Compound	Symmetry	Case	Functional	Result
Ho-Cu-Pb compound HoCuPb	P63mc, hexagonal	(10-10) surface plane, terminated by a half-occupied layer of Ho, with CuPb beneath	r²SCAN	outer atoms move out from slab middle (Ho) -0.53 Å
Ca-Y-Bi compound CaY4Bi5	Immm, orthorhombic	(0 0 1) surface plane, terminated by a half-occupied layer of CaBi, with Y beneath	r²SCAN+rVV10	outer atoms move out from slab middle (Ca) -0.14 Å; outer atoms move out from slab middle (Bi) 0.02 Å
vanadium sulfide (VS)	Cmcm, orthorhombic	(1 0 0) surface plane, S-terminated, with V beneath	r²SCAN	outer atoms move out from slab middle (S) 0.07 Å
GeTe	Pnma, orthorhombic	(1 0 0) surface plane, Ge-terminated, with Te beneath	r²SCAN+rVV10	outer atoms move out from slab middle (Ge) -0.04 Å
Hf2Pt3	I4/mmm	(001) surface, ending in half a plane of Pt over Hf	r²SCAN	outer atoms move out from slab middle (Pt) -0.17 Å
Cs2In2(Te4O10)(TeO3)2	P-1, triclinic	(0 1 0) surface plane, Te-terminated, with O beneath	r²SCAN	outer atoms move out from slab middle (Te) -0.06 Å
WO(P2O7)	C2/m, monoclinic	(2 0 1) surface plane, O-terminated, with 2 O, P (out of OP), a half-occupied layer of W, O (out of OP), 2 O and O beneath	r²SCAN+rVV10	outer atoms move out from slab middle (O) -0.01 Å
gold chromium telluride (AuCrTe4)	P2/m, monoclinic	(0 0 1) surface plane, terminated by a half-occupied layer of Te, with a half-occupied layer of Au, a half-occupied layer of Te and Te beneath	r²SCAN+rVV10	outer atoms move out from slab middle (Te) 0.08 Å
Ca-Ni-In compound CaNiIn4	Cmcm, orthorhombic	(0 1 0) surface plane, terminated by a half-occupied layer of In, with In beneath	r²SCAN	outer atoms move out from slab middle (In) -0.19 Å
Y3BiO3	C2/m	(100) surface, ending in O over YBi	r²SCAN	outer atoms move out from slab middle (O) -0.13 Å
SrTi(PO4)2	C2/m	(001) surface, ending in half a plane of Sr over O	r²SCAN	outer atoms move out from slab middle (Sr) -0.34 Å
SiTe2	I-42d, tetragonal	(1 0 1) surface plane, terminated by a half-occupied layer of Te, with Te and Si beneath	r²SCAN+rVV10	outer atoms move out from slab middle (Te) 0.13 Å
Fe2AlO4 spinel	Fd-3m, cubic	(1 1 0) surface plane, terminated by a half-occupied layer of FeO2, with FeAlO2 beneath	r²SCAN	outer atoms move out from slab middle (Fe) -0.42 Å
L12 MgAg3	Pm-3m, cubic	(1 1 0) surface plane, terminated by a half-occupied layer of Ag, with MgAg beneath	r²SCAN	outer atoms move out from slab middle (Ag) -0.22 Å
calcium copper gallium fluoride (CaCu2GaF8)	C2/m, monoclinic	(0 1 0) surface plane, terminated by 2 F, with CaCu2GaF4 beneath	r²SCAN	outer atoms move out from slab middle (F) 0.00 Å
B33 TiNi	Cmcm, orthorhombic	(0 1 0) surface plane, Ti-terminated, with Ni beneath	r²SCAN	outer atoms move out from slab middle (Ti) -0.08 Å
Ca-Au compound Ca3Au	Pnma, orthorhombic	(0 1 0) surface plane, Ca-terminated, with CaAu beneath	r²SCAN	outer atoms move out from slab middle (Ca) -0.15 Å
MgFe(CO3)2	P-1, triclinic	(1 -1 1) surface plane, terminated by 2 O, with MgFeC2O2 beneath	r²SCAN+U	outer atoms move out from slab middle (O) -0.05 Å
vanadium oxide (VO2)	Pca21, orthorhombic	(0 1 0) surface plane, O-terminated, with V, O and O beneath	r²SCAN+U	outer atoms move out from slab middle (O) 0.01 Å
NiMoO4	Cmcm	(010) surface, ending in 2 O over Mo	r²SCAN+U	outer atoms move out from slab middle (O) -0.04 Å
magnesium zinc nitride (Mg2ZnN2)	I4/mmm, tetragonal	(0 0 1) surface plane, Mg-terminated, with N beneath	r²SCAN	outer atoms move out from slab middle (Mg) -0.06 Å
Pt2Al	Pnma	(100) surface, ending in Pt over Pt and Al	r²SCAN	outer atoms move out from slab middle (Pt) -0.16 Å
Sr-Rh compound Sr13Rh2	P-1, triclinic	(1 3 2) surface plane, terminated by Sr (out of Sr9Rh2), with 2 Sr, Sr8Rh2 (out of Sr9Rh2) and 2 Sr beneath	r²SCAN	outer atoms move out from slab middle (Sr) -0.07 Å
Ho-Ir compound HoIr2	Fd-3m, cubic	(1 0 0) surface plane, terminated by a half-occupied layer of Ho, with 2 Ir beneath	r²SCAN	outer atoms move out from slab middle (Ho) -0.22 Å
cesium gold bromide (Cs3Au2Br11)	P21/c, monoclinic	(0 1 0) surface plane, Br-terminated, with a half-occupied layer of Br, Br, Cs, Br, Br, Au, a half-occupied layer of Br and Cs beneath	r²SCAN+rVV10	outer atoms move out from slab middle (Br) -0.11 Å
europium gold germanide (Eu2AuGe3)	Fmmm, orthorhombic	(1 1 1) surface plane, terminated by 2 Ge, with 2 Eu beneath	r²SCAN	outer atoms move out from slab middle (Ge) -0.13 Å
GaV4S8	F-43m	(110) surface, ending in S over S and V	r²SCAN	outer atoms move out from slab middle (S) 0.10 Å
ordered Mg0.25Cd0.25Zn0.5S	I-42m, tetragonal	(0 0 1) surface plane, terminated by a half-occupied layer of Zn, with 2 S beneath	r²SCAN	outer atoms move out from slab middle (Zn) -1.06 Å
K2NiZr2F12·6H2O	P21/c, monoclinic	(1 0 0) surface plane, F-terminated, with H beneath	r²SCAN+U	outer atoms move out from slab middle (F) 0.00 Å
lanthanum indium oxide (LaInO)	P4/nmm, tetragonal	(1 0 0) surface plane, LaInO-terminated, with LaInO beneath	r²SCAN	outer atoms move out from slab middle (La) -0.11 Å; outer atoms move out from slab middle (In) -0.88 Å; outer atoms move out from slab middle (O) 0.02 Å
barium lutetium oxide (Ba3Lu2O6)	I4/mmm, tetragonal	(1 0 1) surface plane, LuO-terminated, with O beneath	r²SCAN	outer atoms move out from slab middle (Lu) -0.18 Å; outer atoms move out from slab middle (O) 0.01 Å
Ce2N2Se	P-3m1, trigonal	(10-10) surface plane, terminated by a half-occupied layer of Se, with CeN beneath	r²SCAN	outer atoms move out from slab middle (Se) 0.06 Å